Q: What does Boltzmann transport at a constant relaxation time (r2SCAN's bands fitted to HSE06's, with spin-orbit coupling) give for BiCdO3 in R3 (temperature: 900, bands: hse06, doping: 19)?
A: The thermoelectric power from the band structure alone for 10¹⁹ holes/cm³ at 900 K is 635 uV/K, the hole inertial (conductivity) effective mass at 900 K for p = 10¹⁹ cm⁻³ is 5.10 m_e, the hole Fermi-surface complexity factor (carrier density 10¹⁹ cm⁻³, T = 900 K) is 0.9, the (S²σ)_max for hole doping (CRTA, τ = 10 fs, T = 900 K) is 29.8 μW/(cm K²), the maximum p-type power factor along the best axis at 900 K (τ = 10 fs) is 30.3 μW/(cm K²) and the p-type power factor anisotropy at 900 K (best-axis peak over worst-axis value at the same doping) is 1.0.

Task: estimate the vdW-DF-cx result for Cd1 Se1 in P3221, trigonal.
Answer: net spin moment 0.00 μB/atom

Task: estimate the HSEsol result for Ag1 F4 La1 in P4/mmm, tetragonal.
Answer: net spin moment 0.00 μB/atom

Q: What does phonons at Γ and the response to a field (r2SCAN) give for S1 Se2 Y2 in Immm, orthorhombic?
A: The static dielectric constant used in AMSET is 14.9 and the effective polar-optical-phonon (POP) energy is 34 meV.

Q: What does r²SCAN give for Ti4NbIn3 in I4/mmm?
A: The formation energy from the elements is -0.23 eV/atom.

Task: estimate the r²SCAN result for Au2 Bi2 Ca3 in Cmmm, orthorhombic.
Answer: incompressibility 49 GPa

Q: What does r²SCAN give for C2 Rh1 Sr2 in P-3m1, trigonal?
A: The rigidity modulus is 24 GPa and the E-modulus is 64 GPa.

Q: What does r²SCAN give for monazite-type LaAsO4 in P21/c, monoclinic?
A: The atomic volume is 13.9 Å³ per atom.

Q: What does r²SCAN give for Al1 Pd1 Sc2 in Fm-3m, cubic?
A: The atomic volume is 18.8 Å³ per atom.

Task: estimate the r²SCAN result for As4 Be1 Cd1 Sn2 in I-4, tetragonal.
Answer: net spin moment 0.00 μB/atom

Task: estimate the r²SCAN result for C5 Nb4 Ta1 in I4/m, tetragonal.
Answer: incompressibility 318 GPa

Q: What does r2SCAN with independent particles and HSE06's gap, at long wavelengths give for ZnGa2GeN4 in Pmn21?
A: The zero-frequency birefringence at the independent-particle level is 0.021 and the zero-frequency IPA refractive index n(0) is 2.21.